Calculated properties

According to HSE06 on r²SCAN+rVV10 geometries, Zn-doped α-PbO2-type TiO2 (1 Zn_Ti + 1 V_O per 8 f.u.) (fully optimized lattice, most stable atomic arrangement found) (remark: the same calculation in r2SCAN+rVV10 missed its lab check; these methods wrongly put other TiO2 phases below rutile; the α-PbO2-type cell's phonons weren't tested) has an energy relative to the rutile phase of 11.3 meV per formula unit. At the r²SCAN level, a Ga atom (bonded to 4 O; 2.49 Å from the defect) at interstitial H (charge +1; as a hydroxyl; nearest metals Ga at 2.4 Å, In at 2.5 Å, Ga at 2.5 Å, In at 2.5 Å and In at 2.6 Å) in indium gallium oxide (amorphous, 3 In per 1 Ga) (remark: not checked against measurements; a learned potential made the glass; the structure isn't a minimum in HSE06; without the cell's charged background, about 0.2 eV higher per unit of positive charge; with the core hole its sign may differ) shows an initial-state Ga 1s binding-energy shift (relative to its element's mean in the defect-free film) of -0.07 eV and an initial-state Ga 1s binding-energy shift (relative to the same atom without the defect) of 0.14 eV.